Compound; Symmetry; Case; Theory; Remark; Substitution energy [eV]
AgCu7; Fmmm; lithium substituting for silver, site fraction 1/4; DFT (LDA); doubtful: it includes the strain energy of another functional's geometry; -0.5
PdCo2NiGe2; P3m1; Fe substituting for Ni, 1 in 6; optB88-vdW; doubtful: it includes the strain energy of another functional's geometry; 0.6
Sc4Au3Sn; R-3m; zinc substituting for tin, site fraction 1/4; DFT (r2SCAN); -; 0.3
NbNiSn; P6_3/mmc; indium substituting for tin, site fraction 1/12; DFT (PBEsol); -; 0.4
ZrNiCuAl; P-3m1; gallium substituting for aluminum (next to 6 Ni), site fraction 1/8; hybrid DFT (HSE06); -; 0.2
V4SnC2Se; P-6m2; boron substituting for carbon, site fraction 1/8; vdW-DF-C09; doubtful: it includes the strain energy of another functional's geometry; 0.3
BaH2SiP4O14; P-1; germanium substituting for phosphorus (site 2 of 2), site fraction 1/8; MACE-MPA-0 (machine-learned potential); -; 3.4
UAuSb2; P4/nmm; indium substituting for antimony (8-fold site), site fraction 1/16; DFT (PBEsol); -; 0.6
ZrWMo2S8; P3m1; bismuth substituting for molybdenum (site 2 of 2), site fraction 1/8; rVV10; -; 5.0
Ag2CdSiSe3Te; Cm; copper substituting for cadmium, site fraction 1/4; PET-MAD-S 1.6 (machine-learned potential); -; 1.1
ZrTiPd2Cu2In2; P-4m2; niobium substituting for zirconium, site fraction 1/4; DFT (r2SCAN); -; 1.3
FeCo2NiSe6; R3; platinum substituting for cobalt (site 2 of 2), site fraction 1/6; DFT (PBEsol); -; 0.3
RaPo3; P4/mbm; antimony substituting for polonium (6-fold site), site fraction 1/24; r²SCAN+D3(BJ); doubtful: it includes the strain energy of another functional's geometry; 1.0
BeAg2SnS4; I-42m; silicon substituting for tin, site fraction 1/4; hybrid DFT (HSE06); doubtful: it includes the strain energy of another functional's geometry; -0.6
2H-NbSe2; P63/mmc; Pt substituting for Nb, 1 in 8; HSE06+D3(BJ); doubtful: it includes the strain energy of another functional's geometry; 1.8
In7NP3As3; Imm2; Si substituting for In (site 7 of 7), 1 in 14; MACE-MPA-0 (machine-learned potential); -; 0.4